DFT results

crystal & symmetry & case & functional & remark & result \\
\hline
WRu3Al2 & P4/mmm & +2% biaxial strain in the (100) plane, other dimensions held & HISS & - & lowest optical phonon at the zone centre (negative if imaginary) 105.9 cm⁻¹ \\
wurtzite MgTe & P63mc & - & DFT-PBEsol & without LO-TO splitting & top optical phonon 261 cm⁻¹ \\
Mg2Cd5STe6 & R3m & +1.2% biaxial strain parallel to (0001) & DFT-PBEsol & - & calculated band gap 0.5 eV \\
Ge2Si & P3m1 & - & PET-OMat-S (machine-learned potential) & - & volume 23 Å³ per atom \\